Computed values

Compound & Symmetry & Theory & Result \\
\hline
cesium silver lanthanum bromide (CsAgLaBr$_6$) & C2 & r²SCAN+rVV10 & density of states effective mass for electrons 11 m_e; effective density of states in the conduction band at room temperature 9.7e+20 cm⁻³; spacing of the two lowest conduction bands in the spin channel of the CBM 3.14 eV; valence-band hole effective mass 23 m_e; effective hole mass for density of states calculations 11 m_e; effective valence band density of states (300 K) 9e+20 cm⁻³ \\
lanthanum indium germanide (La$_3$InGe$_2$) & Immm & DFT-r2SCAN & interband ε$_2$ averaged over 800–2500 nm 29 \\